First-principles data

| crystal | symmetry | system | method | result |
|---|---|---|---|---|
| Hf2PbSiO8 | I-4m2, #119 | - | PBEsol | ρ 8.186 g/cm³; mean nearest-neighbour distance 1.879 angstrom; unit-cell parameter a 6.714 angstrom; unit-cell edge length c 6.483 angstrom; mean radius of the first coordination shell around the hafnium site 2.137 angstrom |
| ordered Bi2Se0.5Te2.5 | - | atomically thin sheet, uniaxial ΔL/L_0 = +1.2% along the in-plane direction orthogonal to a shortest lattice vector | PBE | ionization energy 5.35 eV |